{"formula": "α-Al2O3", "case": "Ge_Al center, charge -2, spin 1/2, about C3 symmetry, nucleus: Al with 6 O at 1.87 to 2.06 Å, 2.94 Å from the atom with the most spin", "xc": "PBEsol on HSE06 geometries", "remark": "this charge is never the stable one", "e²qQ/h of ²⁷Al [MHz]": 3.79, "integrated spin magnetization in the atom's Voronoi volume [electrons]": 0.065}
{"formula": "wurtzite AlN", "sg": "P63mc", "case": "C_i center, charge +1, spin 1/2, about Cs symmetry, nucleus: Al with 4 N at 1.86 to 1.90 Å, 4.46 Å from the atom with the most spin, mean of 2 alike", "xc": "HSE", "remark": "the sign means little, as η is near 1", "e²qQ/h of ²⁷Al [MHz]": -2.52, "η": 0.95}